First-principles data

Q: What does DFT-r2SCAN give for the (101) surface of DyNiGe in Pnma (no spin)?
A: The work function is 3.02 eV.